Calculated properties

Within HISS, V_O–S complex near the a-Al₂O₃/a-InGa₃Zn₂O₈ interface (a-InGa₃Zn₂O₈ side of interface 1, d = 0.3 Å) (remark: one site in one model; includes a wider rearrangement of the stack; an unsure charge correction; the same calculation in HSE06 missed its lab check) is found to have a thermodynamic charge-state transition energy (+4/0) measured from the valence band top of amorphous InGa₃Zn₂O₈ of 2.52 eV.
an O vacancy with added 2 H near the interface of amorphous HfO2 on amorphous InGa3Zn2O8 (1.0 Å into the amorphous HfO2 from interface 1) was studied in TASK (remark: one site in one model; one charge is only metastable; the passivant doesn't stay bonded at the defect; includes a wider rearrangement of the stack; the same calculation in HSE06 missed its lab check), where its thermodynamic charge-state transition energy (+4/+3) measured from the valence band top of amorphous InGa₃Zn₂O₈ equals 4.11 eV.